Within r2SCAN+D3(BJ), H_O (site 1 of 3) in K2 O5 S2 [#11] (1 in 20) is found to have a net spin magnetisation per cell of 1 μB and a maximum atom-resolved spin moment of 0.166 μB.
Within DFT-HSE06, Te substituting for Ta in Ta2O5 [Cmmm] (12.5% Te) (remark: doubtful) is found to have a net spin magnetisation per cell of 0.000 μB and a maximum atom-resolved spin moment of 0.000 μB.
Neutral V_F (site 2 of 4) in Ba1 F8 Fe2 [#5] (33-atom cell) was studied in DFT-PBEsol (remark: doubtful), where its net spin magnetisation per cell equals 0.191 μB and its maximum atom-resolved spin moment equals 3.880 μB.
P_O (site 2 of 4) in scandium tantalate [#31] (1 in 16) was studied in DFT (LDA), where its net spin magnetisation per cell equals 1 μB and its maximum atom-resolved spin moment equals 0.721 μB.